GaAlPSb (space group Pmm2), -1.2% uniaxial strain along [010] | TPSS | energy relative to the unstrained cell 1.164 meV/atom | uniaxial stress, positive in tension -1.280 GPa
fluorite CdF₂, biaxially strained by +1.6% in the (001) plane | AM05 | energy relative to the unstrained cell 4.376 meV/atom | mean in-plane stress, positive in tension 2.927 GPa
C (space group R3̄m, #166), biaxially strained by -4.5% in the (0001) plane, cell otherwise fixed | GFN1-xTB (tight binding) | energy relative to the unstrained cell 184.5 meV/atom | mean in-plane stress, positive in tension -84.24 GPa
AlB₂P₂As (space group I4̄m2, #119), [001] axis strained uniaxially by +1.5% | r2SCAN+D4 | energy relative to the unstrained cell 2.370 meV/atom | uniaxial stress, positive in tension 3.460 GPa
magnesium oxide MgO (space group Fm3̄m, #225), biaxially strained by +1.2% in the (001) plane | PET-OMAD-S (machine-learned potential) | energy relative to the unstrained cell 2.624 meV/atom | mean in-plane stress, positive in tension 3.640 GPa
Pt2Si (space group I4/mmm), +2.25% shear strain between [100] and [001] | SevenNet-l3i5 (machine-learned potential) (remark: doubtful: this method may have relaxed the cell to another structure than the given one) | energy relative to the unstrained cell 0.720 meV/atom | shear stress 0.655 GPa
Al (space group Fm3̄m, #225), biaxially strained by -1.5% in the (001) plane | EAM (force field) | energy relative to the unstrained cell 2.576 meV/atom | mean in-plane stress, positive in tension -1.670 GPa
CaF2 (space group Fm-3m), +1% uniaxial strain along [001] | PBE+D3 | energy relative to the unstrained cell 0.586 meV/atom | uniaxial stress, positive in tension 1.355 GPa
villiaumite (NaF), [111] axis strained uniaxially by +2% | PBE+D3 | energy relative to the unstrained cell 0.883 meV/atom | uniaxial stress, positive in tension 1.181 GPa
ZnTe (space group F-43m), +2% uniaxial strain along [111] | PET-OMAD-S+D3(BJ) (machine-learned potential) | energy relative to the unstrained cell 2.759 meV/atom | uniaxial stress, positive in tension 1.639 GPa
yttrium gallium nitride YGaN₂ (space group P3m1, #156), biaxially strained by -1% in the (0001) plane | SevenNet-l3i5 (machine-learned potential) | energy relative to the unstrained cell 1.380 meV/atom | mean in-plane stress, positive in tension -1.484 GPa
stishovite (SiO2) (space group P42/mnm), +1% uniaxial strain along [100] | RPBE+D3 | energy relative to the unstrained cell 0.651 meV/atom | uniaxial stress, positive in tension 2.923 GPa
alpha-Li₂O, biaxially strained by +2.4% in the (111) plane, cell otherwise fixed | rigid-ion Morse (force field) | energy relative to the unstrained cell 8.018 meV/atom | mean in-plane stress, positive in tension 6.074 GPa
Ni₂YB₂C (space group I4/mmm, #139), biaxially strained by -3% in the (001) plane | MACE-MPA-0 (machine-learned potential) | energy relative to the unstrained cell 21.04 meV/atom | mean in-plane stress, positive in tension -11.06 GPa
HfSiC₂ (space group P4̄m2, #115), [100] axis strained uniaxially by -3% | PET-OMat-S+D3(BJ) (machine-learned potential) | energy relative to the unstrained cell 10.15 meV/atom | uniaxial stress, positive in tension -8.813 GPa
layered LiCoO2 (space group R-3m), -1% biaxial strain in the (10-10) plane | WC | energy relative to the unstrained cell 1.617 meV/atom | mean in-plane stress, positive in tension -3.268 GPa
tetragonal PbTiO3 (space group P4mm), -3% biaxial strain in the (001) plane | DFT-PBE | energy relative to the unstrained cell 13.85 meV/atom | mean in-plane stress, positive in tension -5.382 GPa
AlBAs2 (space group R3m), -1.5% biaxial strain in the (0001) plane | DFT-PBE | energy relative to the unstrained cell 5.002 meV/atom | mean in-plane stress, positive in tension -2.883 GPa
wurtzite AlN (space group P63mc), +2.4% biaxial strain in the (0001) plane | MEAM (force field) | energy relative to the unstrained cell 11.76 meV/atom | mean in-plane stress, positive in tension 6.772 GPa
Al₃P₂Sb (space group I4̄m2, #119), biaxially strained by +0.8% in the (001) plane | PET-OMat-S+D3(BJ) (machine-learned potential) | energy relative to the unstrained cell 0.876 meV/atom | mean in-plane stress, positive in tension 0.763 GPa
lanthanum gold germanide LaAuGe (space group P6₃mc, #186), biaxially strained by +1.5% in the (0001) plane, cell otherwise fixed | DFT (r2SCAN) | energy relative to the unstrained cell 7.497 meV/atom | mean in-plane stress, positive in tension 3.292 GPa
zinc-blende AlP (space group F-43m), +2% uniaxial strain along [111], other dimensions held | RPBE | energy relative to the unstrained cell 4.186 meV/atom | uniaxial stress, positive in tension 3.141 GPa
wurtzite CdS (space group P6₃mc, #186), biaxially strained by +1% in the (0001) plane | DFT-PBE | energy relative to the unstrained cell 0.823 meV/atom | mean in-plane stress, positive in tension 0.878 GPa
AlSrSiH (space group P3m1, #156), biaxially strained by -2.25% in the (0001) plane, cell otherwise fixed | DFT (r2SCAN) | energy relative to the unstrained cell 12.44 meV/atom | mean in-plane stress, positive in tension -4.777 GPa
O3-RhNaO₂, biaxially strained by +3% in the (0001) plane | PET-MAD-S 1.6 (machine-learned potential) | energy relative to the unstrained cell 14.85 meV/atom | mean in-plane stress, positive in tension 7.344 GPa
fcc La (space group Fm3̄m, #225), biaxially strained by +1% in the (001) plane | DFT (r2SCAN) (remark: doubtful) | energy relative to the unstrained cell 0.725 meV/atom
wurtzite InN (space group P6₃mc, #186), biaxially strained by +3.6% in the (0001) plane, cell otherwise fixed | DFT-PBEsol | energy relative to the unstrained cell 35.70 meV/atom | mean in-plane stress, positive in tension 9.867 GPa
zincblende BAs, biaxially strained by +3% in the (001) plane | PET-OMat-S+D3(BJ) (machine-learned potential) | energy relative to the unstrained cell 20.82 meV/atom | mean in-plane stress, positive in tension 7.885 GPa
strontium magnesium antimonide SrMg₂Sb₂ (space group P3̄m1, #164), biaxially strained by +2% in the (0001) plane | WC | energy relative to the unstrained cell 6.396 meV/atom | mean in-plane stress, positive in tension 1.679 GPa
T2-Al₂MgC₂ (space group P3̄m1, #164), uniaxial [112̄0] strain of -3%, laterally clamped | PET-OMat-S (machine-learned potential) | energy relative to the unstrained cell 11.07 meV/atom | uniaxial stress, positive in tension -10.52 GPa
rock-salt CaS (space group Fm-3m), +2.4% uniaxial strain along [001] | PET-OMAD-S (machine-learned potential) | energy relative to the unstrained cell 4.587 meV/atom | uniaxial stress, positive in tension 2.623 GPa
B3 AlSb, [110] axis strained uniaxially by -1.5% | revPBE+D3 | energy relative to the unstrained cell 1.722 meV/atom | uniaxial stress, positive in tension -1.249 GPa